Computed values

Formula & Space group & Case & Theory & Remark & Calculated energy band gap [eV] \\
\hline
TaNbAg & P4/nmm & - & r2SCAN+SOC & - & 0.0 \\
Cu$_2$TlAlS$_4$ (copper thallium aluminum sulfide) & I$\bar{4}$2m & - & DFT-r2SCAN & doubtful: the gap is so narrow that the bands may be crossed or inverted & 0.0 \\
W2RuPt & Pmmm & - & DFT-PBEsol & - & 0.0 \\
MoBr3 & R-3c & - & DFT-HSE06 & not the ground state; doubtful: two programs disagree under PBEsol & 2.1 \\
Ta4Mn & P-1 & - & DFT-PBEsol & - & 0.0 \\
SrCu2Te2 & I4/mmm & -2.4% uniaxial strain along [100] & LDA (VWN) & doubtful: the gap is so narrow that the bands may be crossed or inverted & 0.1 \\
Mg$_2$BiSbO$_6$ & R$\bar{3}$ & - & TM & - & 2.7 \\
NbIrSi & F-43m & on the lattice of NbCoSi & HLE17 & - & 0.2 \\
VFeO3 & R3c & - & DFT-HSE06 & doubtful & 1.5 \\
In$_5$Ga$_2$P$_5$As$_2$ & R3m & - & r2SCAN+D3(BJ)-ATM & - & 0.6 \\
intermetallic HfCu$_4$Au & F$\bar{4}$3m & - & DFT-r2SCAN & - & 0.0 \\
intermetallic WAl & P4/mmm & - & AM05 & - & 0.0 \\
MnPtCoNi5 & P4/mmm & - & DFT-r2SCAN & - & 0.0 \\
ordered Ga$_{0.6}$Al$_{0.4}$P$_{0.4}$Sb$_{0.6}$ & R3m & keeping the Ga$_3$Al$_2$P$_2$As$_3$ lattice & DFT-PBEsol & - & 0.0 \\
Cs4K2Rb2SeS3 & Fmm2 & - & DFT-HSE06 & - & 2.8 \\
ordered InP$_{0.5}$As$_{0.5}$ & R3m & (0001) plane strained biaxially by +3%, remaining dimensions unchanged & optB86b-vdW & doubtful: the gap is so narrow that the bands may be crossed or inverted & 0.0 \\
RbK3Na4S4 & I4mm & +1.8% shear strain between [100] and [001] & TASK & - & 5.5 \\
intermetallic W$_6$RhNi & Pm$\bar{3}$ & - & DFT-HSE06 & - & 0.0 \\
ordered Rb$_{0.5}$Na$_{0.5}$Mg$_{0.25}$Zn$_{0.75}$P & Fmm2 & - & DFT-HSE06 & - & 1.3 \\
SrScInSnO$_6$ & R3 & - & DFT-PBEsol & - & 2.5 \\
AlB$_4$P$_5$ & R3m & - & WC & - & 0.0 \\
intermetallic LaMg$_6$In$_2$ & P4/mmm & keeping the SrMg$_6$In$_2$ lattice & DFT-HSE06 & - & 0.0 \\
intermetallic HfAg & P2$_1$/m & keeping the HfPd lattice & DFT-HSE06 & - & 0.0 \\
CsNO$_2$ & Amm2 & - & DFT-PBEsol & - & 2.3 \\